Calculated properties

amorphous phase of InGaZnO4 (270 K/ps quench), Ga atom (neighbours O at 1.84, 1.86, 1.86 and 1.88 Å; nearest metal In at 3.01 Å), pristine, quenched model 1
functional: r2SCAN ΔSCF
remark: not checked against measurements; a learned potential made the glass
E_B(Ga 2p) − ⟨E_B(Ga 2p, defect-free film)⟩: -0.05 eV